Simulation summary

We ran PBEsol on a (101) film of Mn2Co4Ga2C (about 8 Å thick (on the ordered crystal's own axes)) and found that its net magnetic moment μ is 0.91 μB/atom.
When Pt substituting for Li (site 3 of 3) in Li3TaO4 (P2/c) (1 in 12) is calculated with DD-RSH-CAM, the theoretical energy separation between the highest filled and lowest empty states is 4.055 eV, the net spin magnetisation per cell is 1 μ_B and the maximum local spin moment is 0.710 μ_B.
We ran r2SCAN+D3(BJ)-ATM on Sn substituting for Ti (site 1 of 2) in HfTi2VN4 (P4mm) (1 in 8) and found that its spin polarization around the Fermi energy is 22.11 %, its net spin magnetisation per cell is 7.74 μ_B and its maximum local spin moment is 1.683 μ_B.
We ran PBEsol on a neutral Ge vacancy in Mg2Rh3Ge2 (R-3m) (28-atom cell, from the pure elements) and found that its formation enthalpy is 3.07 eV.
We ran PBEsol+D3(BJ) on the (11-20) surface of Pb2CGe (R3m, no. 160) (6.1 Å film) (remark: doubtful: it includes the strain energy of another functional's geometry) and found that its γ_surf is 0.12 J m⁻².
When VPd5Au2 (I4/mmm, no. 139) is calculated with r²SCAN, the N(E) within ~0.2 eV of E_F is 0.649 states/eV per atom.
When Zr2NbIn (P4/mmm, no. 123) is calculated with rMS-RPBEl, the N(E) within ~0.2 eV of E_F is 1.009 states/eV per atom and the avg. Fermi velocity v_F is 3.464 10⁵ m/s.
We ran vdW-DF on a neutral H interstitial in CdZn2O3 (Cc) (36-atom cell, from the pure elements) (remark: doubtful: it includes the strain energy of another functional's geometry) and found that its formation enthalpy is 0.98 eV.
When Ti6SnGePt (P-6, no. 174) is calculated with r²SCAN, the volume is 17.3 Å³/atom.
When the (110) surface of Sr2Ca (I4/mmm) (8.7 Å film) is calculated with PBEsol, the γ_surf is 0.41 J m⁻².
We ran AM05 on TiTa5Ni2 (P-4m2, no. 115) and found that its formation energy from the elements is -0.12 eV atom⁻¹.
When a (110) film of CoPt2Cu (about 8 Å thick, with Al for the outermost Co) is calculated with LDA, the net magnetic moment μ is 0.30 μB/atom.